First-principles data

r2SCAN meta-GGA predicts that AgInSe2 [#1] (remark: doubtful: it includes the strain energy of another functional's geometry) has a total energy with respect to the R3m-ordered phase of -31.39 meV per atom.